formula	symmetry	functional	formation enthalpy [eV per atom]
Lu3AlC3	Pnma	r2SCANh	-0.50
Be2CaN2	P2_1/c, no. 14	HSEsol	-1.20